* amorphous SiO₂ with 4.1 OH/nm², reaction O-H* + AlMe3 → O-AlMe2* + CH4 (AlMe3 = trimethylaluminium) at a full inhibitor layer of (dimethylamino)trimethylsilane (bound by SiMe3(NMe2) + H* → SiC3H9* + C2H7N; 2.8 per nm²), 1.45 nm² supercell, gas pressure 10 Pa: transition-state theory on ωB97M-V//r2SCAN+rVV10 (remark: not checked against measurements; one patch of a glass that a learned potential made; the slab has a lower form; with estimated vibrations) log10 of the net rate per site in s⁻¹ at 150 °C, ignoring competing reactions -8.9, log10 of the net rate per site in s⁻¹ at 250 °C, ignoring competing reactions -7.8, log10 of the net rate per site in s⁻¹ at 350 °C, ignoring competing reactions -7.1
* bare (0001) face of ruthenium, reaction [C4H9S]* + TiCl4 → Cl* + [C4H9S]TiCl3 at a full inhibitor layer of butanethiol (bound by BuSH → C4H9S* + ½ H2; 5.7 per nm²), 1.57 nm² supercell, gas pressure 10 Pa: transition-state theory on rev-vdW-DF2//r2SCAN+rVV10 (remark: not checked against measurements; from a constrained structure, not a true saddle; the separated products may be too high; the top may be a constrained point on the way into the layer; with estimated vibrations) log10 of the net rate per site in s⁻¹ at 150 °C, ignoring competing reactions -27.6, log10 of the net rate per site in s⁻¹ at 250 °C, ignoring competing reactions -22.4, log10 of the net rate per site in s⁻¹ at 350 °C, ignoring competing reactions -18.8
* amorphous Si₃N₄ surface with 4.3 NH₂ nm⁻² and 4.3 NH nm⁻², reaction [C6H4N3]* + HfCl4 → Cl* + [C6H4N3]HfCl3 at a full inhibitor layer of benzotriazole (bound by benzotriazole + NH2* → C6H4N3* + NH3; 3.4 per nm²), less one molecule per cell,, 1.16 nm² supercell, gas pressure 10 Pa: transition-state theory on r2SCAN+rVV10 (remark: not checked against measurements; an unconfirmed saddle; its edge-sharing tetrahedra may be unusually reactive; one patch of a glass that a learned potential made; the slab has a lower form; with estimated vibrations) log10 of the net rate per site in s⁻¹ at 150 °C, ignoring competing reactions 1.9, log10 of the net rate per site in s⁻¹ at 250 °C, ignoring competing reactions 2.9, log10 of the net rate per site in s⁻¹ at 350 °C, ignoring competing reactions 2.4